First-principles data

Sb2SSe2 [Cm] was studied in r²SCAN+D3(BJ), where its a-axis lattice constant equals 6.892 Å, its length of lattice vector b equals 3.979 Å, its lattice constant c equals 9.796 Å, its theoretical density equals 5.513 g/cm³, its mean nearest-neighbour distance equals 2.776 Å and its mean interatomic distance between antimony and its 6 nearest neighbouring atoms equals 2.855 Å. Within r²SCAN, Ni_Pt in Pt2Sn [I4/mmm] (site fraction 1/16) is found to have an a-axis lattice constant of 3.938 Å, a lattice constant c of 7.386 Å, a doped-site bond distance d_avg, averaged over the 8 nearest neighbours of 2.689 Å and a lattice volume change on a per-atom basis of -0.966 %. Within HSE, Mg2Hg2Zn3S7 [Cm] is found to have an a-axis lattice constant of 28.50 Å, a length of lattice vector b of 3.973 Å, a lattice constant c of 5.619 Å, a theoretical density of 4.633 g/cm³, a mean nearest-neighbour distance of 2.391 Å and an angle β between the conventional lattice vectors a and c of 101.3 deg. Sn_In in Ni9InSb2 [P4/mmm] (site fraction 1/4) was studied in r²SCAN, where its a-axis lattice constant equals 3.691 Å, its lattice constant c equals 11.06 Å, its doped-site bond distance d_avg, averaged over the 12 nearest neighbours equals 2.614 Å and its lattice volume change on a per-atom basis equals -0.011 %. Within r²SCAN, Ba_La in La2Pt4Ga3Al [P-4m2] (site fraction 1/8) is found to have an a-axis lattice constant of 4.339 Å, a lattice constant c of 10.44 Å, a doped-site bond distance d_avg, averaged over the 16 nearest neighbours of 3.388 Å and a lattice volume change on a per-atom basis of 0.864 %. Al_Zn (site 4 of 4) in Be2Zn4SeTe5 [Cm] (site fraction 1/12) was studied in r²SCAN, where its a-axis lattice constant equals 15.57 Å, its length of lattice vector b equals 4.162 Å, its lattice constant c equals 9.924 Å, its doped-site bond distance d_avg, averaged over the 4 nearest neighbours equals 2.631 Å and its lattice volume change on a per-atom basis equals 0.682 %. Al_Fe in CuAl2-type iron digermanide (site fraction 1/8) was studied in r²SCAN, where its a-axis lattice constant equals 5.971 Å, its lattice constant c equals 4.945 Å, its doped-site bond distance d_avg, averaged over the 10 nearest neighbours equals 2.637 Å and its lattice volume change on a per-atom basis equals 2.376 %. Within GGA-PBEsol, C substituting for B in IrNi2InB [P2/m] (1 in 6) is found to have an a-axis lattice constant of 3.926 Å, a length of lattice vector b of 3.926 Å, a lattice constant c of 4.038 Å, a doped-site bond distance d_avg, averaged over the 6 nearest neighbours of 1.943 Å and a lattice volume change on a per-atom basis of -0.311 %. Within r²SCAN, Sc3InAl4N8 [Cm] is found to have an a-axis lattice constant of 19.93 Å, a length of lattice vector b of 3.044 Å and a lattice constant c of 5.329 Å. B_C in Ge3SiC [C2/m] (site fraction 1/6) was studied in r²SCAN, where its a-axis lattice constant equals 12.08 Å, its length of lattice vector b equals 3.645 Å, its lattice constant c equals 9.129 Å, its mean separation between the doped site and its nearest neighbour (NN) equals 1.619 Å and its lattice volume change on a per-atom basis equals 0.474 %. S_O in delafossite LaCuO2 [R-3m] (site fraction 1/16) was studied in r²SCAN, where its a-axis lattice constant equals 3.881 Å, its lattice constant c equals 17.15 Å, its mean separation between the doped site and its nearest neighbour (NN) equals 1.997 Å and its lattice volume change on a per-atom basis equals 3.067 %. In experiments on In (I4/mmm), a = 3.25, c = 4.95 Å (A6, body-centred tetragonal cell). face-centered tetragonal indium was studied in r²SCAN (remark: doubtful: the k-mesh, or the interpolation on it, may be too coarse), where its a-axis lattice constant equals 3.212 Å and its lattice constant c equals 5.090 Å.